Simulation summary

DFT-r2SCAN predicts that the (Be_Si–O_i) defect complex in 4H-SiC in P6_3mc, no. 186 (4H polytype, charge -2, Cs symmetry, local vibrational mode: the 4th highest of 5, mostly of atoms other than the defect's O and Be, in a phonon gap) (remark: its lab check passed, but had no case like this) has an isotope shift of the harmonic wavenumber (¹³C in place of ¹²C at a C 1.87 Å from the defect's Be) of -13.7 cm-1.
DFT-r2SCAN predicts that B on Si's site next to Pt on Si's site in diamond cubic Si in Fd-3m (charge +1, C3v symmetry, local vibrational mode: the only one, 2-fold degenerate) has an isotope shift of the harmonic wavenumber (¹⁰B in place of ¹¹B at the defect's B) of 22.9 cm-1.
DFT-r2SCAN gives the (Vac_O–H_i) defect complex in monoclinic HfO2 in P2_1/c, no. 14 (charge -1, at a 4-fold site of O, C1 symmetry, local vibrational mode: the 3rd highest of 3) (remark: may lie within the host's longitudinal optical band) an isotope shift of the harmonic wavenumber (¹⁸O in place of ¹⁶O at an O 2.22 Å from the defect's H) of -6.8 cm-1.